First-principles data

r²SCAN gives Ba$_{2}$Pd$_{6}$ZnIn (space group R$\bar{3}$, No. 148) a maximum ρλ over the transport axes of 42.1 ×10⁻¹⁶ Ω m².

r2SCAN+rVV10 gives C15H9F5N2O2SSe (space group P-1) an average F Bader charge of -0.70 e.

r²SCAN gives CoCuP (space group P4/nmm, No. 129) a Co 3d projected DOS at the Fermi level (states/eV per Co atom) of 0.99, a Cu 3d projected DOS at the Fermi level (states/eV per Cu atom) of 0.19 and a P 3p projected DOS at the Fermi level (states/eV per P atom) of 0.45.

r2SCAN+U predicts that CuIrTaO$_{6}$ (space group Pc, No. 7) has a net magnetic moment μ of 0.00 μB/atom.

HSE06 predicts that K3IrCl7 (space group Cm) has a calculated direct band gap of 1.38 eV.

r2SCAN shifted to the HSE06 gap predicts that Ba2GaHP4O14 (space group P-1) has a long-wavelength refractive index of 1.66, an ion-clamped dielectric constant of 2.75, a RI at 589 nm of 1.67, a long-wavelength birefringence of 0.034, a Δn at 589 nm of 0.035 and a V$_{d}$ of 78.

r2SCAN+rVV10 gives Ag$_{5}$TeSe$_{2}$ (space group I4/mmm, No. 139) a density of electronic states at ε$_{F}$ of 0.51 per eV per atom.

r²SCAN gives Pd$_{3}$Au$_{2}$In$_{2}$ (space group C2/m, No. 12) a density of electronic states at ε$_{F}$ of 0.36 per eV per atom.

r²SCAN predicts that YSc$_{3}$Zn$_{4}$ (space group P4/mmm, No. 123) has a 11 component of the elastic stiffness tensor in Voigt notation of 152 GPa, a 12 component of the elastic stiffness tensor in Voigt notation of 19.2 GPa, a 13 component of the elastic stiffness tensor in Voigt notation of 58.9 GPa, a 33 component of the elastic stiffness tensor in Voigt notation of 116 GPa, a 44 component of the elastic stiffness tensor in Voigt notation of 64.0 GPa and a 66 component of the elastic stiffness tensor in Voigt notation of 26.3 GPa.

r²SCAN gives AgGeO(AsO4) (space group C2/c) an energy above the convex hull of 40 meV per atom, a crystal binding energy relative to isolated atoms of 4.24 eV/atom and a D$_{calc}$ of 6.04 g/cc.

r²SCAN gives La$_{2}$Au$_{4}$Ga$_{3}$Al (space group P$\bar{4}$m2, No. 115) a bulk modulus of 103 GPa.

r2SCAN+rVV10 gives ZrBi2 (space group I4/mcm) a 11 component of the elastic stiffness tensor in Voigt notation of 155 GPa, a 12 component of the elastic stiffness tensor in Voigt notation of 43.0 GPa, a 13 component of the elastic stiffness tensor in Voigt notation of 57.1 GPa, a 33 component of the elastic stiffness tensor in Voigt notation of 119 GPa, a 44 component of the elastic stiffness tensor in Voigt notation of 35.4 GPa and a 66 component of the elastic stiffness tensor in Voigt notation of 47.7 GPa.

r²SCAN gives Sr2HfO4 (space group I41/acd) an average Sr Bader charge of 1.59 e, an average Hf Bader charge of 2.66 e and an average O Bader charge of -1.46 e.

r2SCAN+rVV10 gives K$_{2}$Pa$_{2}$S$_{5}$ (space group Cmce, No. 64) a ΔH$_{f}$ of -1.85 eV/atom.

r2SCAN + spin-orbit coupling predicts that LiPd2S3 (space group R-3m) has a VB spin splitting of 0.00 meV, a valence-band spin-splitting coefficient α of 0.00 eV Å, a conduction band spin-splitting energy of 0.00 meV and a conduction-band spin-splitting constant α of 0.00 eV Å.

r²SCAN gives Ru$_{2}$ZrGa (space group P4/mmm, No. 123) an average QTAIM atomic volume of Ru of 18.5 Å^3, an average QTAIM atomic volume of Zr of 12.4 Å^3 and an average QTAIM atomic volume of Ga of 12.3 Å^3.